First-principles data

Crystal  Symmetry  Theory  Remark  Result
Mn1 Nb1 O6 V1  Cm, no. 8  r²SCAN+U  -  gap slope with pressure -52.9 meV/GPa; calculated gap slope with log volume 5.45 eV; calculated least direct gap slope with log volume 4.28 eV; log moment slope with log volume -0.09; hydrostatic bulk modulus 103 GPa
Al8 Ge3 Sr14  R-3, no. 148  r²SCAN  -  bulk over shear modulus 1.59; longitudinal sound speed 4.14 km/s; transverse sound speed 2.42 km/s; mean sound speed 2.68 km/s; Debye temperature 248 K; minimum lattice thermal conductivity 0.48 W/(m K)
Au1 O1  C2/m, no. 12  HSE06  -  calculated least direct gap 1.35 eV; calculated band gap with spin-orbit coupling 0.74 eV; calculated least direct gap with spin-orbit coupling 1.34 eV
Ca2LaAl6  P6/mmm  r²SCAN  -  nearest neighbours (Al–Al) 2.64 Å; nearest neighbours (Ca–Al) 3.27 Å; nearest neighbours (La–Al) 3.29 Å
Pd2 Pt1 Zn9  P-1, no. 2  r²SCAN  -  volume 14.2 Å³/atom
C12H10Cu2N4O8  P21/c, no. 14  r²SCAN+rVV10  -  nearest neighbours (C–H) 1.08 Å; nearest neighbours (C–O) 1.23 Å; nearest neighbours (C–N) 1.32 Å; nearest neighbours (Cu–O) 1.93 Å
Ag1 Mg3 Y1  P21/m, no. 11  r²SCAN  -  elastic constant (C11) 77.2 GPa; elastic constant (C12) 28.4 GPa; elastic constant (C13) 41.4 GPa; elastic constant (C22) 86.6 GPa; elastic constant (C23) 21.1 GPa; elastic constant (C33) 93.3 GPa
ScTiCo2  P4/mmm  r²SCAN  metallic, and in good metals electrons carry most of the heat  bulk over shear modulus 1.62; longitudinal sound speed 6.25 km/s; transverse sound speed 3.64 km/s; mean sound speed 4.04 km/s; Debye temperature 494 K; minimum lattice thermal conductivity 1.3 W/(m K)